Simulation summary

Within LAK on r2SCAN geometries, a Ga atom (neighbours O at 1.84, 1.85 and 1.85 Å; nearest metal Ga at 2.77 Å; 1.82 Å from the defect) at an O vacancy (charge +1; the missing O was bonded to 2 Ga and 1 Zn; nearest metals Ga at 1.6 Å, Ga at 1.8 Å, Zn at 2.0 Å, Zn at 3.1 Å and Ga at 3.7 Å) in low-density amorphous InGaZnO4 (5.24 g/cm³) (remark: not checked against measurements; a learned potential made the glass; the isotropic part lacks core polarization; this form is never the stable one in HSE06) is found to have an isotropic component of the ⁶⁹Ga hyperfine coupling tensor of 572 MHz, a ⁶⁹Ga hyperfine tensor eigenvalue closest to zero of 516 MHz, an intermediate-magnitude principal value of the ⁶⁹Ga hyperfine tensor of 519 MHz and a ⁶⁹Ga hyperfine principal value (largest in magnitude) of 680 MHz.

A Ga atom (neighbours O at 1.84, 1.84, 1.87 and 1.89 Å; nearest metal Ga at 3.11 Å; 2.43 Å from the defect) at interstitial H (charge 0; as unbonded H; nearest metals Ga at 2.4 Å, Ga at 2.4 Å, Ga at 2.5 Å, Ga at 2.7 Å and Ga at 3.0 Å) in amorphous-phase Ga2O3 was studied in r²SCAN (remark: a learned potential made the glass; this method's Ga and In couplings were 30 to 70% too small in two measured radicals; the isotropic part lacks core polarization; this form is never the stable one in HSE06), where its isotropic component of the ⁶⁹Ga hyperfine coupling tensor equals -53.7 MHz, its ⁶⁹Ga hyperfine tensor eigenvalue closest to zero equals -51.2 MHz, its intermediate-magnitude principal value of the ⁶⁹Ga hyperfine tensor equals -54.6 MHz and its ⁶⁹Ga hyperfine principal value (largest in magnitude) equals -55.4 MHz.